Computed values

The perfect screw dislocation in GaP (F-43m) (Burgers vector 1/2⟨110⟩, line along ⟨110⟩, core structure: glide set, reconstructed with a double period, dipole array with cores 19 Å apart) was studied in r2SCAN (remark: not checked against measurements), where its smallest Ga-P bond distance in the core region equals 2.30 Å, its longest Ga–P bond length in the core equals 2.52 Å, its P-P bond length at the dislocation core equals 2.30 Å and its Ga-Ga bond length at the dislocation core equals 2.62 Å.